Computed values

1. cubic boron arsenide, Sb-for-B substitution, charge +2, atom: B with 4 As at 2.05 to 2.08 Å, 3.5 Å from the defect: r2SCAN ΔSCF (remark: such values missed their lab check, which had only other elements) EB(B 1s) − EB(B 1s, perfect crystal) 0.87 eV, initial-state component of the boron 1s XPS chemical shift, referenced to the defect-free host 0.90 eV, final-state contribution to the B 1s core-level shift relative to the perfect crystal -0.03 eV
2. Ruddlesden-Popper Ba3Zr2O7, (001) film at 0% biaxial strain, space group Cmcm, the ideal Ruddlesden-Popper cell's axes a ≤ b: DFT-PBEsol (remark: not checked against measurements; functionals give different space groups) a 4.182 angstrom, unit-cell edge length b 4.182 angstrom, c 21.642 angstrom, Vf.u. 189.23 Å3, mean octahedron–anion–octahedron bond angle 175.5 deg
3. N3≡Ga• dangling bond near the SiO2/GaN polar-face interfaces, 0.7 Å into the GaN from interface 1, the Ga face, (0001), of GaN against SiO2, total charge 0, reaction: Ga• + H2 → Ga-H + H: DFT-r2SCAN (remark: one path at one site in one model; the released atom ends up bonded, not free; the reactants have a lower arrangement; not checked against measurements) barrier for the forward reaction 0.68 eV, ΔE_rxn 0.04 eV
4. perovskite cell of 8 SrTiO3 units with co-substitution of 2 Sr by La and 2 Ti by Al, one quasi-random cell, stress-free, space group Amm2, pseudocubic axes a ≤ b ≤ c, single domain at 0 K and fixed strain: r2SCAN+rVV10 with PBEsol's Born charges and ε∞ (remark: this method missed its lab check; a very soft mode makes the permittivity uncertain along one axis; functionals disagree on whether it's polar; omits the quantum motion that keeps real SrTiO3 non-polar) mean static relative permittivity 233, total (electronic + ionic) dielectric constant along a 484, static dielectric constant along b 107, static εr along c 107
5. gas-phase addition reaction of MoOCl4 with HCl giving Mo(OH)Cl5: PBE0-D3(BJ)//ωB97X-D3(BJ) (remark: not checked against measurements) activation enthalpy at 298 K relative to the separated reactants on the singlet surface 95.2 kJ/mol
6. atomic F adsorbed on bare cubic TaN(100), distorted, 0.65/nm² coverage: RPBE (remark: distant slab atoms move, so it may depend on the cell's size; the thin slab distorts; the surface is metastable, as it has a lower form) min. d(F–Ta), adsorbate F to surface Ta 1.94 angstrom
7. C-doped InP (F-43m, 6.25% of In sites substituted, 1.2×10²¹ cm⁻³), periodic array of neutral dopants, at the undoped r2SCAN+rVV10 lattice, site symmetry 3m, no spin-orbit coupling: HSE06 on r2SCAN geometries (remark: not checked against measurements) computed band gap of the pristine host 1.393 eV
8. amorphous form of Ga2O3, O atom (bonded to 3 Ga; 2.58 Å from the defect) at interstitial H (charge -1; as H on metal; nearest metals Ga at 1.5 Å, Ga at 2.9 Å, Ga at 2.9 Å, Ga at 3.0 Å and Ga at 3.0 Å): DFT-r2SCAN (remark: such values missed their lab check; a learned potential made the glass; usually not the lowest form at this charge; includes a lasting rearrangement of the glass) ¹⁷O NMR quadrupolar coupling parameter C_Q 5.51 MHz, quadrupolar asymmetry parameter ηQ 0.78
9. wurtzite ZnO with Cd on 50% of the cation sites, stress-free, one quasi-random Zn24Cd24O48 cell, uniform polarization reversal through the layered hexagonal structure: r2SCAN+rVV10 (remark: this method missed its lab check; real films switch at far lower fields) forward-switching intrinsic Ec, from the steepest gradient of the energy–polarization path 10.0 MV/cm, intrinsic coercive field from the maximum slope of the switching path, backward 9.8 MV/cm
10. wurtzite aluminum nitride, Ru-for-Al substitution, net magnetization 2 μB (q = -1), 3 μB (q = -2): DFT-r2SCAN (remark: the spin is unsure; a lower electronic state was found; such values missed their lab check) Franck–Condon relaxation energy in charge state -1 after a vertical transition from charge state -2 0.97 eV, SHR in charge state -1, from the geometry of charge state -2 48, effective mode energy in charge state -1, one-dimensional -1/-2 configuration coordinate 17 meV, Franck–Condon relaxation energy in charge state -2 after a vertical transition from charge state -1 1.03 eV, SHR in charge state -2, from the geometry of charge state -1 47, effective mode energy in charge state -2, one-dimensional -1/-2 configuration coordinate 18 meV
11. near-interface oxygen vacancy in a-Al2O3/a-In3GaZn2O8, a-Al2O3 side, 0.4 Å from interface 2, local coordination 2 Al + 2 Zn: DFT-HSE06 (remark: one site in one model; shallow levels aren't counted; a lower structure may be missing) charge state stable throughout the band gap of amorphous In3GaZn2O8 2 e
12. RhCl(PF3)2 adsorbed on Rh(111): r2SCAN+rVV10//rev-vdW-DF2 (remark: the same calculation in rev-vdW-DF2 missed its lab check on binding energies; the slab's lower magnetic state isn't used) harmonic-oscillator adsorption free energy at 10 Pa, 200 °C -2.42 eV, harmonic-oscillator adsorption free energy at 10 Pa, 300 °C -2.13 eV, harmonic-oscillator adsorption free energy at 10 Pa, 400 °C -1.85 eV